{"compound": "AsNb2P2Ta", "space_group": "Cm, monoclinic", "method": "DFT (r2SCAN)", "remark": "doubtful: it includes the strain energy of another functional's geometry", "mixing energy relative to Nb3AsP2 and Ta3AsP2 in the Cm structure [meV per atom]": -0.114}